Simulation summary

When the mean line of the regular As atoms inside the GaAs in a stack of pseudomorphic Al0.25Ga0.75As on GaAs(001) is calculated with PBEsol on HSE06 geometries (remark: one small model of the interface; the alloy is an ordered stand-in), the standard deviation over atoms of the initial-state As 3d shift is 0.00 eV.